Computed values

We ran PBE0-D3(BJ)//ωB97X-D3(BJ) on the dissociation of an isolated ZrHF molecule into ZrF and H⁻ upon capture of a free electron (remark: not checked against measurements; a ground state's spin is unsure) and found that its thermochemical threshold Eth(0 K) is 2.55 eV.
When the reaction SiH2CH3* → SiHCH3* + H* on Si-terminated TiSi(210) (axes b < c < a) is calculated with optB88-vdW//rev-vdW-DF2 (remark: the same calculation in rev-vdW-DF2 missed its lab check), the intrinsic activation energy of the surface step, from the adsorbed reactant is 0.29 eV.
We ran RPBE//r²SCAN+rVV10 on the removal of one surface atom as NH3(g) on β-Si3N4(0001) (6.0 NH2/nm², 6.0 NH/nm²) after uptake of 1.3 HF/nm² (1.50 nm² cell) (remark: not checked against measurements; an upper bound) and found that its removal energy at the easiest site found, with any ligands taken from the surface is 0.14 eV.
When the reaction Ir(CH2CHCHCH2)(Cp)* → Ir(CH2CHCCH2)(Cp)* + H* on Ir(211) is calculated with rev-vdW-DF2 (remark: this method puts whole depositions too far uphill), the energy of reaction with all species adsorbed separately is -1.29 eV.
We ran r2SCAN on an O atom (bonded to 1 In and 2 Ga; 3.78 Å from the defect) at interstitial H (charge -1; as H on metal; nearest metals Zn at 1.7 Å, In at 1.8 Å, Zn at 2.8 Å, In at 2.8 Å and Ga at 2.9 Å) in amorphous InGaZnO4 (a-InGaZnO4) (remark: not checked against measurements; a learned potential made the glass; usually not the lowest form at this charge; without the cell's charged background, about 0.2 eV higher per unit of positive charge; with the core hole its sign may differ) and found that its O 1s BE shift (initial state only) vs. mean O BE of the defect-free film is -0.04 eV and its O 1s BE shift (initial state only, same atom, defective minus pristine) is 0.09 eV.
We ran rev-vdW-DF2 on O migration toward the Si-terminated (110) face of Mo3Si from below (the most weakly bound atom of an adsorbed layer of 4.4 O atoms/nm² (3 per cell), with the others left on the surface, from its most stable site up to 2.15 Å deep to that on the surface) (remark: not checked against measurements; a host atom moved far off its site; the saddle leads to a state with a displaced host atom) and found that its ZPE-uncorrected overall barrier is 0.09 eV, its ZPE-corrected barrier minus uncorrected barrier is -0.01 eV and its prefactor of the rate constant at 300 °C is 5.1e+12 s⁻¹.
We ran RPBE//rev-vdW-DF2 on SiCl4 on the Mo/Si-terminated (110) surface of tetragonal MoSi2 (remark: the same calculation in rev-vdW-DF2 missed its lab check on binding energies) and found that its Gibbs free energy change on adsorption (harmonic) at 200 °C and 10 Pa is 0.81 eV, its Gibbs free energy change on adsorption (harmonic) at 300 °C and 10 Pa is 1.05 eV and its Gibbs free energy change on adsorption (harmonic) at 400 °C and 10 Pa is 1.28 eV.
When La migration by the interstitial mechanism in zinc-blende GaAs (F-43m) (path: the lowest for long-range travel, charge +3) is calculated with PBEsol (remark: the same calculation in r2SCAN missed its lab check), the ΔVm (> 0 if the migration barrier rises under compression) is 4.1 Å3, the rate of change of the diffusion barrier with equibiaxial tensile strain in the (001) plane, lowest value over orientations is -45 meV/%, the biaxial strain sensitivity of the activation energy for migration, (001) plane, tension positive, signed maximum over orientations is 33 meV/%, the lowest (signed) strain coefficient of the migration energy among orientations, under uniaxial tension along [110] is -29 meV/% and the maximum strain derivative of the migration barrier over orientations, uniaxial stress along [110] (tensile strain positive) is 61 meV/%.